Calculated properties

| Compound | Symmetry | Method | Result |
|---|---|---|---|
| Ir2 Mg5 Y1 | Immm | DFT-r2SCAN | wavelength of the reflectance dip 410 nm; reflectivity at the dip 52 % |
| As1 Cu2 La1 Sb1 | P4/nmm | DFT-r2SCAN | mean atoms-in-molecules (AIM) charge on La 1.61 e; mean atoms-in-molecules (AIM) charge on Cu -0.04 e; mean atoms-in-molecules (AIM) charge on Sb -0.77 e; mean atoms-in-molecules (AIM) charge on As -0.75 e |
| LaY2MgAu4 | R-3m | DFT-r2SCAN | ε″ (interband, 0.5 eV) 69; ε″ (interband, 0.75 eV) 64; ε″ (interband, 1 eV) 52; ε″ (interband, 1.25 eV) 37; ε″ (interband, 1.5 eV) 27; ε″ (interband, 2 eV) 12 |
| As1 Mo2 S2 | P2<sub>1</sub>/m | DFT-r2SCAN | 4d orbital population per Mo atom (occupied states) 5.2; Mo 4d-band center vs. E<sub>F</sub> (occupied states) -3.30 eV; 4s orbital population per As atom (occupied states) 1.6; As 4s-band center vs. E<sub>F</sub> (occupied states) -11.26 eV; 4p orbital population per As atom (occupied states) 3.5; As 4p-band center vs. E<sub>F</sub> (occupied states) -3.35 eV |